With r2SCAN shifted to the HSE06 gap, we obtain for C2CsN7O6 (#2) a lowest photon energy with direct absorption coefficient α_dir ≥ 1 μm⁻¹ of 3.97 eV, a theoretical absorption onset relative to the band gap of 0.10 eV, a lowest photon energy with direct absorption coefficient α_dir ≥ 10 μm⁻¹ of 4.28 eV, a coefficient of direct absorption for 589 nm light of 0.00 per μm and a limiting efficiency of a 0.5-micrometre-thick solar cell based on the direct absorption spectrum of 0.1 %.

Calculations on F6HgPb (#148) with r2SCAN shifted to the HSE06 gap yield a lowest photon energy with direct absorption coefficient α_dir ≥ 1 μm⁻¹ of 3.68 eV, a theoretical absorption onset relative to the band gap of 0.60 eV, a lowest photon energy with direct absorption coefficient α_dir ≥ 10 μm⁻¹ of 4.66 eV, a coefficient of direct absorption for 589 nm light of 0.00 per μm and a limiting efficiency of a 0.5-micrometre-thick solar cell based on the direct absorption spectrum of 1.1 %.

Calculations on Cl8H2RbSb (#2) with r2SCAN+rVV10 shifted to the HSE06 gap yield a lowest photon energy with direct absorption coefficient α_dir ≥ 1 μm⁻¹ of 3.59 eV, a theoretical absorption onset relative to the band gap of 0.20 eV, a lowest photon energy with direct absorption coefficient α_dir ≥ 10 μm⁻¹ of 4.29 eV, a coefficient of direct absorption for 589 nm light of 0.00 per μm and a limiting efficiency of a 0.5-micrometre-thick solar cell based on the direct absorption spectrum of 0.9 %.

Calculations on Na2NpO6Sr3 (#12) with r2SCAN shifted to the HSE06 gap yield a lowest photon energy with direct absorption coefficient α_dir ≥ 1 μm⁻¹ of 3.93 eV, a theoretical absorption onset relative to the band gap of 0.19 eV, a lowest photon energy with direct absorption coefficient α_dir ≥ 10 μm⁻¹ of 6.07 eV, a coefficient of direct absorption for 589 nm light of 0.00 per μm and a limiting efficiency of a 0.5-micrometre-thick solar cell based on the direct absorption spectrum of 0.1 %.

Calculations on Cl8NaPb2Sc (#10) with r2SCAN+rVV10 shifted to the HSE06 gap yield a lowest photon energy with direct absorption coefficient α_dir ≥ 1 μm⁻¹ of 4.30 eV, a theoretical absorption onset relative to the band gap of 0.09 eV, a lowest photon energy with direct absorption coefficient α_dir ≥ 10 μm⁻¹ of 4.56 eV, a coefficient of direct absorption for 589 nm light of 0.00 per μm and a limiting efficiency of a 0.5-micrometre-thick solar cell based on the direct absorption spectrum of 0.0 %.

With r2SCAN shifted to the HSE06 gap, we obtain for Cl6InLi2Na (#146) a lowest photon energy with direct absorption coefficient α_dir ≥ 1 μm⁻¹ of 5.15 eV, a theoretical absorption onset relative to the band gap of 0.04 eV, a lowest photon energy with direct absorption coefficient α_dir ≥ 10 μm⁻¹ of 5.43 eV, a coefficient of direct absorption for 589 nm light of 0.00 per μm and a limiting efficiency of a 0.5-micrometre-thick solar cell based on the direct absorption spectrum of 0.0 %.

With r2SCAN+rVV10 shifted to the HSE06 gap, we obtain for FGaS (#58) a lowest photon energy with direct absorption coefficient α_dir ≥ 1 μm⁻¹ of 4.54 eV, a theoretical absorption onset relative to the band gap of 0.12 eV, a lowest photon energy with direct absorption coefficient α_dir ≥ 10 μm⁻¹ of 5.20 eV, a coefficient of direct absorption for 589 nm light of 0.00 per μm and a limiting efficiency of a 0.5-micrometre-thick solar cell based on the direct absorption spectrum of 0.0 %.

Calculations on Cs3CaF7 (Cm) with r2SCAN shifted to the HSE06 gap yield a lowest photon energy with direct absorption coefficient α_dir ≥ 1 μm⁻¹ of 2.91 eV, a theoretical absorption onset relative to the band gap of 0.03 eV, a lowest photon energy with direct absorption coefficient α_dir ≥ 10 μm⁻¹ of 4.67 eV, a coefficient of direct absorption for 589 nm light of 0.00 per μm and a limiting efficiency of a 0.5-micrometre-thick solar cell based on the direct absorption spectrum of 4.9 %.